Calculations on a substitutional N impurity at the O site neighboring a substitutional C impurity at the O site in β-Ga₂O₃ (space group #12) (charge state +1, 3-fold coordinated O site, C1 symmetry) with HSE06 at r2SCAN's lattice yield a C-N bond distance at the defect site of 1.296 Å.
With r2SCAN+rVV10, we obtain for a C atom (bonded to N and Al of the surface) of reacted CF2 (split into C (on Al and N) and 2 × F (on Al)) on (0001) surface of AlN with three fluorine atoms for every four outermost aluminum atoms (adsorption density 1.00 nm⁻²) (remark: the slab has an unscreened polarization field; other products may be lower) a C–N bond length to the surface of 1.16 Å, a C–Al bond length to the surface of 2.01 Å and a z coordinate relative to the highest non-hydrogen atom of the slab without adsorbate of -0.2 Å.
With r2SCAN+rVV10, we obtain for a C atom (bonded to N and 2 C) of intact adsorbed benzotriazole on bare Co(0001) (coverage 1.19 per nm²) an interatomic distance between bonded C and N atoms of 1.36 Å, a d_min(C–C) of 1.41 Å, a longest C–C bond of 1.42 Å and a z coordinate relative to the highest non-hydrogen atom of the slab without adsorbate of 2.3 Å.